Task: estimate the r²SCAN ΔSCF on r²SCAN+rVV10 geometries result for a surface Zr atom (bonded to 6 O, and to O of the adsorbate; 1.6 Å below the adsorbate-free surface's top heavy atom; one of 2 alike) beside intact adsorbed acetylacetone (enol) on hydroxylated m-ZrO2(-111) at a bridging OH coverage of 4.5 nm⁻² (coverage 0.75 per nm²) (remark: its lab check passed, but had no case like this; its calibration, in a metal, may not carry over; at best metastable, as a reacted form is lower; a bond of the surface opens; less sure for a transition metal in a compound).
Answer: BE(Zr 3d5/2) relative to E_vac of the surface prior to adsorption (single-line experimental calibration) 185.87 eV

Q: What does r²SCAN ΔSCF on r²SCAN+rVV10 geometries give for a Zr atom (bonded to 4 N, and to 2 O of the surface) of intact adsorbed Zr(NMe2)4 on OH-terminated amorphous SiO2 (4.1 OH nm⁻²) (coverage 0.69 per nm²) (remark: its lab check passed, but had no case like this; one small patch, and a learned potential made the glass; the surface is metastable, as it has a lower form; its calibration, in a metal, may not carry over; at best metastable, as a reacted form is lower; less sure for a transition metal in a compound)?
A: The BE(Zr 3d5/2) relative to E_vac of the surface prior to adsorption (single-line experimental calibration) is 185.75 eV.